Computed values

r2SCAN+rVV10 predicts that KLi2WO3F3 (R3) has a rigidity modulus of 26 GPa and an E-modulus of 67 GPa.

r2SCAN+U predicts that Mg₃Ni₄O₈ (R3̄m) has an E_hull (compound itself excluded from the hull) of 9 meV atom⁻¹.